{"compound": "monoclinic Ni2Rb2PoO6", "space_group": "C2/m", "method": "r2SCAN+U", "E_f [eV atom⁻¹]": -1.29}
{"compound": "monoclinic Ni8VB2", "space_group": "C2/m", "method": "r2SCAN meta-GGA", "E_f [eV atom⁻¹]": -0.19}